tetragonal zirconium(IV) oxide, Mn at an interstitial site (Mn_i) / r2SCAN meta-GGA (remark: a lower state may be missing) / unpaired electrons (charge -1): 2
MoI_ads → Mo_ads + I_ads on tetragonal-phase MoSi2(112), Si-terminated / optB88-vdW//rev-vdW-DF2 (remark: this method puts whole depositions too far uphill) / reaction energy (each species adsorbed separately): 0.73 eV
hydroxylated (-111) face of monoclinic-phase HfO2 bearing 2.3 terminal and 2.3 bridging OH groups per square nanometer, surface O atom (bonded to H and 2 Hf, and to Hf of the adsorbate; 0.5 Å below the adsorbate-free surface's top heavy atom) beside reacted HfBr4 (split into Br3Hf (on Hf and O) and Br (on Hf)), adsorbate coverage of 0.76 per nm² / PBEsol ΔSCF on r2SCAN+rVV10 geometries (remark: its lab check passed, but had no case like this; other products may be lower) / core-level O 1s binding energy (from the vacuum level of the adsorbate-free surface, calibrated to one measured line): 537.47 eV / core-level O 1s binding-energy shift (relative to the substrate's own line): 2.12 eV
an adlayer of SiF on Co/Si-terminated CoSi(100), 1.17 nm² cell / optB88-vdW//rev-vdW-DF2 (remark: not checked against measurements) / mean formation energy per adsorbate (0.9 per nm², against HF(g), SiH4(g) and H2(g)): -1.39 eV / mean formation energy per adsorbate (3.4 per nm², against HF(g), SiH4(g) and H2(g)): -1.77 eV / mean formation energy per adsorbate (5.1 per nm², against HF(g), SiH4(g) and H2(g)): -1.72 eV / mean formation energy per adsorbate (6.8 per nm², against HF(g), SiH4(g) and H2(g)): -1.74 eV / mean formation energy per adsorbate (8.5 per nm², against HF(g), SiH4(g) and H2(g)): -1.73 eV / mean formation energy per adsorbate (10.2 per nm², against HF(g), SiH4(g) and H2(g)): -1.69 eV
a-Ga-Zn-O (cation ratio Ga:Zn = 5:1), Ga atom (bonded to 4 O at 1.81 to 1.85 Å), non-defective cell, melt-quench realization 2 / r2SCAN meta-GGA (remark: such values missed their lab check; a learned potential made the glass) / quadrupole coupling C_Q of ⁷¹Ga: 11.9 MHz / field-gradient asymmetry η: 0.57
211 MAX phase AlNb2C / RPBE (remark: not checked against measurements) / squared Drude plasma energy (along a): 26.8 eV² / squared Drude plasma energy (along c): 6.07 eV²
free pair of neutral sulfur and osmium atoms, state: lowest found, energy reference: free atoms / scalar-relativistic r2SCAN (remark: not checked against measurements) / interaction energy (0.7 Å apart): 545.9 eV / interaction energy (0.8 Å apart): 331.1 eV / interaction energy (0.9 Å apart): 201.8 eV
gaseous Fe(C2H4)(CO)3⁻, doublet, anion of: tricarbonyl(ethylene)iron / ωB97X-D3(BJ) / Hirshfeld charge on the Fe atom: -0.09 e / Hirshfeld charge on the ethylene ligand: -0.30 e / least positive Hirshfeld charge on one carbonyl ligand: -0.22 e / most positive Hirshfeld charge on one carbonyl ligand: -0.18 e / Hirshfeld spin population on the Fe atom: 1.00 / Hirshfeld spin population on the ethylene ligand: -0.01